compound  case  functional  remark  result
the gas-phase oxidative addition MoCl4 + Cl2 → MoCl6  -  PW6B95-D3(BJ)//ωB97X-D3(BJ)  the same calculation in ωB97M-V missed its lab check on transition metals' reaction enthalpies  reaction enthalpy ΔHr (298 K) -60.2 kJ/mol
ligand redistribution RhH(CO)₄(g) + Zn(C₂H₅)₂(g) → Rh(C₂H₅)(CO)₄(g) + ZnH(C₂H₅)(g)  -  CCSD(T)//ωB97X-D3(BJ)  not checked against measurements  reaction enthalpy ΔHr (298 K) 44.3 kJ/mol
bimolecular gas-phase abstraction step SiCl₃ + SiCl(CH₃)₃ → SiCl₄ + Si(CH₃)₃  -  PBE0-D3(BJ)//ωB97X-D3(BJ)  -  reaction enthalpy ΔHr (298 K) 37.7 kJ/mol
the gas-phase ligand exchange Ti(CH3)2Cp2 + SiH2Cl2 → Ti(CH3)Cp2Cl + SiH2ClCH3  -  r²SCAN-D4//ωB97X-D3(BJ)  not checked against measurements  reaction enthalpy ΔHr (298 K) -103.8 kJ/mol
gas-phase conversion of Ru(NH₂)₂Cl₂ to Ru(NH₂)₃Cl via protonolysis by NH₃ with release of HCl  -  r²SCAN-D4//ωB97X-D3(BJ)  the same calculation in ωB97M-V missed its lab check on transition metals' reaction enthalpies  reaction enthalpy ΔHr (298 K) 48.6 kJ/mol
gas-phase reaction Ru(EtCp)(dmpd) + Si(NH2)4 → Ru(dmpd)(NH2) + Si(NH2)3(cyclo[C(CH2CH3)CHCHCHCH])  second reactant: a molecular model of an amino group; surface modeled: silicon nitride; dmpd: 2,4-dimethylpentadienyl  ωB97M-V//ωB97X-D3(BJ)  not checked against measurements  reaction enthalpy ΔHr (298 K) 312.5 kJ/mol; ΔrG(100 °C, 1 bar) 292.1 kJ/mol; ΔrG(200 °C, 1 bar) 287.2 kJ/mol; ΔrG(300 °C, 1 bar) 282.3 kJ/mol; ΔrG(400 °C, 1 bar) 277.6 kJ/mol
gas-phase ligand exchange Ru(EtCp)(dmpd) + AlCl3 → Ru(EtCp)Cl + Al(dmpd)Cl2  dmpd: 2,4-dimethylpentadienyl  PW6B95-D3(BJ)//ωB97X-D3(BJ)  not checked against measurements  reaction enthalpy ΔHr (298 K) 159.2 kJ/mol
the gas-phase protolysis Ta(CH3)3ClF + HF → Ta(CH3)3F2 + HCl  -  CCSD(T)//ωB97X-D3(BJ)  the same calculation in ωB97M-V missed its lab check on transition metals' reaction enthalpies  reaction enthalpy ΔHr (298 K) -30.1 kJ/mol
gas-phase reaction CH2CCHCHCHCCH → CH2CCCHCHCCH + H  -  rev-vdW-DF2//PBE0-D3(BJ)  not checked against measurements  heat of reaction, ΔH, at 298 K 341.9 kJ/mol
gas-phase reaction Ir(Me-amd)(CO)₂ + HCOOH → Ir(HCOO)(CO)₂ + HMe-amd  HMe-amd: N,N'-dimethylacetamidine, Me-amd: N,N'-dimethylacetamidinate  PBE0-D3(BJ)//ωB97X-D3(BJ)  the same calculation in ωB97M-V missed its lab check on transition metals' reaction enthalpies  reaction enthalpy ΔHr (298 K) 39.9 kJ/mol
the gas-phase abstraction Rh(EtCp)(CO)2 + O → Rh(cyclo[C(CHCH3)CHCHCHCH])(CO)2 + OH  -  PW6B95-D3(BJ)//ωB97X-D3(BJ)  the same calculation in ωB97M-V missed its lab check on transition metals' reaction enthalpies  reaction enthalpy ΔHr (298 K) -69.3 kJ/mol
gas-phase conversion of Hf(CH₃O)₃(NH₂) to Hf(CH₃O)₂(NH₂)₂ via protonolysis by NH₃ with release of CH₃OH  -  PBE0-D3(BJ)//ωB97X-D3(BJ)  the same calculation in ωB97M-V missed its lab check on transition metals' reaction enthalpies  reaction enthalpy ΔHr (298 K) 71.1 kJ/mol